Calculated properties

According to r2SCAN, the (010) surface of GaAl2Sb3 (Imm2) (19.6 Å film) has a mean distance to the nearest neighbour of 2.662 Å, a distance between the film's outermost nuclei of 17.97 Å and a shortest distance between two atoms of 2.643 Å.

According to PET-OMat-S (machine-learned potential), Be3Cd2Mg3S8 (Cmm2) has an elastic Debye temperature of 372.7 K.